Calculated properties

crystal; system; method; remark; result
GaN(0001) with 75% of the surface Ga atoms terminated by OH and 25% by H2O, after replacement of 8.6 OH/nm² with F; 1.05 nm² surface cell; r2SCAN+rVV10; "the polar slab has an unscreened field; the starting surface has a lower form"; "initial mean Bader charge of surface Ga later bonded to 1 added F 1.74 e; ⟨q_Bader⟩ after modification, surface Ga coordinated by 1 added F 1.79 e; average initial length of the Ga–N back bonds left unbroken by the modification, for surface Ga atoms that bond to 1 added F 1.941 Å; average length of the unbroken Ga–N back bonds after surface modification, for surface Ga atoms with 1 added F attached 1.942 Å"
Si(100)-(2×1):H (one H on each dimer atom) with 5.1 H per nm² replaced by F; 1.18 nm² surface cell; r2SCAN+rVV10; -; "initial mean Bader charge of surface Si later bonded to 1 added F 0.68 e; ⟨q_Bader⟩ after modification, surface Si coordinated by 1 added F 0.87 e; mean interatomic distance, prior to modification, along the Si–Si back bonds that stay intact, for surface Si binding 1 added F 2.373 Å; average backbond length to Si after the modification for surface Si bound to 1 of the added F (intact backbonds only) 2.376 Å"
Al(110) slab, initially bare, with S surface coverage of 8.9 atoms per square nanometre; 0.90 nm² surface cell; r2SCAN+rVV10; a rebuilt layer, which a real surface needn't reach; "initial mean Bader charge of surface Al later bonded to 3 added S -0.07 e; ⟨q_Bader⟩ after modification, surface Al coordinated by 3 added S 1.31 e; mean interatomic distance, prior to modification, along the Al–Al back bonds that stay intact, for surface Al binding 3 added S 2.787 Å; average backbond length to Al after the modification for surface Al bound to 3 of the added S (intact backbonds only) 2.918 Å"
rearranged configuration of the OH-covered amorphous InGaZnO4 surface after exchange of 3.4 OH groups per nm² for F; 1.16 nm² surface cell; r2SCAN+rVV10; one patch of a glass that a learned potential made; "initial mean Bader charge of surface In later bonded to 2 added F 1.98 e; ⟨q_Bader⟩ after modification, surface In coordinated by 2 added F 2.04 e; average initial length of the In–O back bonds left unbroken by the modification, for surface In atoms that bond to 2 added F 2.214 Å; average length of the unbroken In–O back bonds after surface modification, for surface In atoms with 2 added F attached 2.202 Å"
rearranged bare monoclinic HfO2(001) after replacement of 0.9 O/nm² with 2 F each; 1.05 nm² surface cell; r2SCAN+rVV10; a rebuilt layer, which a real surface needn't reach; "initial mean Bader charge of surface Hf later bonded to 1 added F 2.66 e; ⟨q_Bader⟩ after modification, surface Hf coordinated by 1 added F 2.70 e; average initial length of the Hf–O back bonds left unbroken by the modification, for surface Hf atoms that bond to 1 added F 2.108 Å; average length of the unbroken Hf–O back bonds after surface modification, for surface Hf atoms with 1 added F attached 2.117 Å"
wurtzite ZnO(10-10) slab with 17.9 hydrogen atoms adsorbed per square nanometer of its initially bare face; 1.34 nm² surface cell; r2SCAN+rVV10; a rebuilt layer, which a real surface needn't reach; "mean Bader charge of lifted surface O bonded to 1 H from the added atoms, before modification -1.27 e; mean Bader charge after the modification, lifted surface O bonded to 1 H of the added atoms -1.24 e; d_avg of uncleaved oxygen–zinc back bonds before the surface is modified (surface O subsequently raised and coordinated by 1 added H) 1.912 Å; average post-modification O–Zn bond distance over the unbroken backbonds of lifted surface O coordinated to 1 added H 1.949 Å"
initially clean α-Al2O3(0001) after 1:2 replacement of oxygen by chlorine (2.9 O nm⁻² replaced); 1.37 nm² surface cell; r2SCAN+rVV10; -; "initial mean Bader charge of surface Al later bonded to 1 added Cl 2.56 e; ⟨q_Bader⟩ after modification, surface Al coordinated by 1 added Cl 2.56 e; average initial length of the Al–O back bonds left unbroken by the modification, for surface Al atoms that bond to 1 added Cl 1.741 Å; average length of the unbroken Al–O back bonds after surface modification, for surface Al atoms with 1 added Cl attached 1.810 Å"
RuAl(110) surface carrying 4.0 adsorbed hydrogen atoms per nm², with no adsorbates beforehand; 1.00 nm² surface cell; r2SCAN+rVV10; r2SCAN+rVV10's magnetism here may be an artefact; "initial mean Bader charge of surface Ru later bonded to 1 added H -1.83 e; ⟨q_Bader⟩ after modification, surface Ru coordinated by 1 added H -1.69 e; average initial length of the Ru–Al back bonds left unbroken by the modification, for surface Ru atoms that bond to 1 added H 2.577 Å; average length of the unbroken Ru–Al back bonds after surface modification, for surface Ru atoms with 1 added H attached 2.588 Å"
α-quartz SiO2(0001) with 9.7 geminal silanols per nm², after adsorbing 5.6 HF per nm²; 1.44 nm² cell; r2SCAN+rVV10; -; "initial mean Bader charge of surface Si later bonded to 1 added F 3.35 e; ⟨q_Bader⟩ after modification, surface Si coordinated by 1 added F 3.36 e; average initial length of the Si–O back bonds left unbroken by the modification, for surface Si atoms that bond to 1 added F 1.620 Å; average length of the unbroken Si–O back bonds after surface modification, for surface Si atoms with 1 added F attached 1.608 Å"
initially clean anatase TiO2(101) after substitution of 7.8 O atoms per nm², each by 2 Cl; 1.16 nm² surface cell; r2SCAN+rVV10; a rebuilt layer, which a real surface needn't reach; "initial mean Bader charge of surface Ti later bonded to 1 added Cl 2.34 e; ⟨q_Bader⟩ after modification, surface Ti coordinated by 1 added Cl 2.31 e; average initial length of the Ti–O back bonds left unbroken by the modification, for surface Ti atoms that bond to 1 added Cl 1.962 Å; average length of the unbroken Ti–O back bonds after surface modification, for surface Ti atoms with 1 added Cl attached 1.939 Å"
Mo(110) slab, initially bare, with N surface coverage of 7.2 atoms per square nanometre; 0.84 nm² surface cell; r2SCAN+rVV10; -; "initial mean Bader charge of surface Mo later bonded to 2 added N -0.07 e; ⟨q_Bader⟩ after modification, surface Mo coordinated by 2 added N 0.75 e; mean interatomic distance, prior to modification, along the Mo–Mo back bonds that stay intact, for surface Mo binding 2 added N 2.695 Å; average backbond length to Mo after the modification for surface Mo bound to 2 of the added N (intact backbonds only) 2.769 Å"
Ir(100) slab, initially bare, with H surface coverage of 10.2 atoms per square nanometre; 1.18 nm² surface cell; r2SCAN+rVV10; -; "initial mean Bader charge of surface Ir later bonded to 1 added H -0.06 e; ⟨q_Bader⟩ after modification, surface Ir coordinated by 1 added H 0.05 e; mean interatomic distance, prior to modification, along the Ir–Ir back bonds that stay intact, for surface Ir binding 1 added H 2.673 Å; average backbond length to Ir after the modification for surface Ir bound to 1 of the added H (intact backbonds only) 2.679 Å"
InP(110) surface carrying 20.4 adsorbed fluorine atoms per nm², with no adsorbates beforehand; 1.47 nm² surface cell; r2SCAN+rVV10; a rebuilt layer, which a real surface needn't reach; "mean Bader charge of lifted surface P bonded to 3 F from the added atoms, before modification -0.82 e; mean Bader charge after the modification, lifted surface P bonded to 3 F of the added atoms 2.57 e; d_avg of uncleaved phosphorus–indium back bonds before the surface is modified (surface P subsequently raised and coordinated by 3 added F) 2.509 Å; average post-modification P–In bond distance over the unbroken backbonds of lifted surface P coordinated to 3 added F 2.696 Å"
structurally rearranged NH2- and NH-functionalized amorphous Si3N4 that has adsorbed 1.7 HF molecules per square nanometer; 1.16 nm² surface cell; r2SCAN+rVV10; "a rebuilt layer, which a real surface needn't reach; one patch of a glass that a learned potential made"; "initial mean Bader charge of surface N later bonded to 1 added H -1.98 e; ⟨q_Bader⟩ after modification, surface N coordinated by 1 added H -1.56 e; average initial length of the N–Si back bonds left unbroken by the modification, for surface N atoms that bond to 1 added H 1.751 Å; average length of the unbroken N–Si back bonds after surface modification, for surface N atoms with 1 added H attached 1.726 Å"
(100) face of cubic TaN carrying 2.6 adsorbed fluorine atoms per nm², with no adsorbates beforehand; 0.77 nm² surface cell; r2SCAN+rVV10; the starting surface has a lower form; "initial mean Bader charge of surface Ta later bonded to 1 added F 1.90 e; ⟨q_Bader⟩ after modification, surface Ta coordinated by 1 added F 2.31 e; average initial length of the Ta–N back bonds left unbroken by the modification, for surface Ta atoms that bond to 1 added F 2.189 Å; average length of the unbroken Ta–N back bonds after surface modification, for surface Ta atoms with 1 added F attached 2.225 Å"
reconstructed, initially clean β-Ga2O3(010) slab with 2 Cl substituted for each of 7.3 O atoms per nm²; 1.37 nm² surface cell; r2SCAN+rVV10; a rebuilt layer, which a real surface needn't reach; "initial mean Bader charge of surface Ga later bonded to 1 added Cl 1.97 e; ⟨q_Bader⟩ after modification, surface Ga coordinated by 1 added Cl 1.94 e; average initial length of the Ga–O back bonds left unbroken by the modification, for surface Ga atoms that bond to 1 added Cl 1.951 Å; average length of the unbroken Ga–O back bonds after surface modification, for surface Ga atoms with 1 added Cl attached 1.910 Å"